First-principles data

compound & space group & method & result \\
\hline
PtInSn & F$\bar{4}$3m, no. 216 & PBEsol & volume 21.9 Å³/atom \\
ScInN$_{2}$ & R$\bar{3}$m, no. 166 & RPBE & formation energy -0.60 eV/atom \\